Simulation summary

crystal	symmetry	system	method	remark	result
(11$\bar{2}$0) Cu$_{2}$Ni$_{2}$Ru surface	R$\bar{3}$m, rhombohedral	slab thickness = 6.4 Å	PBEsol	-	electronic DOS in a window of about ±0.2 eV centered on the Fermi energy 1.132 states/eV per atom; spin polarization ratio near the Fermi energy -19.41 %; maximum spin magnetic moment on a single atom 0.413 μ_B
(001) AlCsTe$_{2}$ surface	C2/c, monoclinic	slab thickness = 11.9 Å	HSE06	-	γ$_{surf}$ 0.3 J/m²
LuNa$_{3}$Cl$_{6}$	R$\bar{3}$, rhombohedral	point defect Lu$_{\mathrm{Na}}^{0}$ (site 1 of 2), periodic cell with 30 atoms	vdW-DF-C09	-	net spin magnetisation per cell 2 μ_B; maximum spin magnetic moment on a single atom 0.714 μ_B
Ni3Fe	P63/mmc	(0001) surface, 4.0 Å film	optB86b-vdW+SOC	-	electronic DOS in a window of about ±0.2 eV centered on the Fermi energy 1.150 states/eV per atom; maximum spin magnetic moment on a single atom 2.855 μ_B; largest magnitude of the atomic orbital moment μ$_{L}$ 0.065 μ_B
W$_{2}$NbTiN$_{4}$	Amm2, orthorhombic	point defect V$_{\mathrm{W}}^{0}$ (site 2 of 2), periodic cell with 24 atoms	HSE06	-	electronic DOS in a window of about ±0.4 eV centered on the Fermi energy 0.159 states/eV per atom
SnPdAuAg	P3m1, trigonal	-	SevenNet-0 (machine-learned potential)	-	lowest zone-center optical phonon frequency (negative if imaginary) 38.27 cm^-1
VSn2	P6422	(11-20) surface, 11.3 Å film	HSE06	doubtful	vacuum work function 4.0 eV
MoVAs$_{4}$	Cm, monoclinic	-	LDA	-	electronic DOS in a window of about ±0.4 eV centered on the Fermi energy 0.464 states/eV per atom